WPd₉Zn₂ intermetallic (P4/mmm, tetragonal) / r2SCAN / absorption cross section per unit volume of a small sphere in water from 400 to 700 nm: 11 μm²/μm³ / absorption cross section per unit volume of a small sphere in water from 700 to 1350 nm: 3.0 μm²/μm³